DFT results

With HSE, we obtain for KLa2NbO6 [P21/c] a volume of 15.8 Å³ per atom. With r2SCAN+rVV10, we obtain for Ag2TeI4 [I4/m] a volume of 35.0 Å³ per atom.